{"formula": "gaseous SnCl4(NH3)", "case": "name: amminetetrachlorotin", "xc": "ωB97M-V//ωB97X-D3(BJ)", "E(cation//cation) − E(cation//neutral) [eV]": -1.03, "energy change of the anion on relaxation from the neutral geometry [eV]": -1.24}
{"formula": "one Ni atom on free-standing pristine monolayer 1H-MoS₂, at 4% biaxial tension", "case": "adatom at its adsorption site, supercell with 81 sheet atoms", "xc": "r2SCAN+rVV10", "highest occupied eigenvalue aligned to the electrostatic vacuum potential on the atom's side [eV]": -5.66, "E_LUMO vs. vacuum level on the side with the atom [eV]": -4.85}
{"formula": "β-ZrF4(100)", "case": "ligand transfer F* + AlCl(CH3)2 → Cl* + AlF(CH3)2, which hands Cl to a top Zr atom (originally bonded to 6 F), 1.54 nm² cell", "xc": "transition-state theory on ωB97M-V//r2SCAN+rVV10", "remark": "r2SCAN+rVV10 missed its lab check on barriers; a higher saddle may lie on the way; a lower path may exist; the products lie above the transition state", "common logarithm of the elementary-step rate constant in s⁻¹ at 150 °C, referenced to the adsorbed state": 9.1, "common logarithm of the elementary-step rate constant in s⁻¹ at 250 °C, referenced to the adsorbed state": 9.7, "common logarithm of the elementary-step rate constant in s⁻¹ at 350 °C, referenced to the adsorbed state": 10.2}
{"formula": "Ag₄Sb₂Sr", "sg": "R-3m, rhombohedral", "case": "geometry optimized at the r²SCAN level", "xc": "LAK + Boltzmann transport with a constant mean free path", "remark": "not checked against measurements", "orbital MR (B ⊥ I, Bλ = 100 T nm, three-axis average) [%]": 1.8, "orbital MR (B ⊥ I, Bλ = 1000 T nm, three-axis average) [%]": 76, "longitudinal orbital magnetoresistance Δρ/ρ at Bℓ = 100 T nm, averaged over three axes [%]": 0.61, "longitudinal orbital magnetoresistance Δρ/ρ at Bℓ = 1000 T nm, averaged over three axes [%]": 18}
{"formula": "the gas-phase ion-pair formation e⁻ + Mo(CO)3(NH3) → Mo(CO)2(NH3)⁻ + CO⁺ + e⁻", "xc": "PBE0-D3(BJ)//ωB97X-D3(BJ)", "remark": "not checked against measurements", "thermochemical reaction threshold ΔE(0 K) [eV]": 15.98}
{"formula": "hydroxylated monoclinic HfO2(-111), with 2.3 terminal OH and 2.3 bridging OH per nm²", "case": "band of the skeletal bend at C bonded to Mo and O (mixed with the skeletal bend at Mo bonded to five C and O; skeletal bend at O bonded to C and Hf; the highest in wavenumber of 3 such; 2 modes per cell) at the reacting site after the step Mo(CO)6 → Mo(CO)5* + CO, 1.3 nm² cell", "xc": "PBEsol", "remark": "such values missed their lab check in r2SCAN+rVV10; the product may have lower forms", "harmonic freq. (intensity-weighted avg.) [1/cm]": 535}
{"formula": "α-quartz SiO2(0001) with 9.7 geminal silanols per nm²", "case": "ordered monolayer of the aminosilane C10H17NSi (O-H* + R-SiMe2(NMe2) → O-SiMe2R* + HNMe2, R = phenyl), 1.95 molecules per nm², 2 per cell", "xc": "optB88-vdW on rev-vdW-DF2 geometries", "remark": "this kind of calculation missed its lab check; such changes were mostly too negative", "ΔWF upon coating (vacuum-level offset, band bending not included) [eV]": -0.92}
{"formula": "P2* -> 2 P* on Si-terminated CoSi₂(111)", "xc": "optB88-vdW//rev-vdW-DF2", "remark": "the same calculation in rev-vdW-DF2 missed its lab check; the saddle has no imaginary mode on a rigid slab", "transition-state energy relative to the adsorbed reactant [eV]": 0.32}